Computed values

Q: What does r2SCAN give for Ra3TcO6 (space group C2/m)?
A: The energy above hull is 0.0 meV/atom, the cohesive energy is 5.15 eV/atom, the density is 8.09 g/cm³ and the formation energy with spin-orbit coupling is -2.381 eV/atom.

Task: estimate the r2SCAN result for trigonal La2IrPd3In2 (space group P3m1).
Answer: electrons per atom (filled shells, La 5d) 2.1, band centre from the Fermi level (filled shells, La 5d) -2.44 eV, electrons per atom (filled shells, La 4f) 0.2, band centre from the Fermi level (filled shells, La 4f) -2.11 eV, electrons per atom (filled shells, Ir 5d) 8.1 and band centre from the Fermi level (filled shells, Ir 5d) -2.11 eV

Q: What does r2SCAN+rVV10 give for rhombohedral Zn3MnCr8Te16 (space group R3m)?
A: The sizes of spin moments (with spin-orbit coupling, Mn) is 4.23 μB, the sizes of spin moments (with spin-orbit coupling, Cr) is 3.16 μB and the net spin moment (with spin-orbit coupling) is 29.01 μB per formula unit.

Q: What does r2SCAN+U give for tetragonal Rb2CeCoO4 (space group I-4)?
A: The nearest neighbours (Co–O) is 1.98 Å, the nearest neighbours (Ce–O) is 2.12 Å and the nearest neighbours (Rb–O) is 2.86 Å.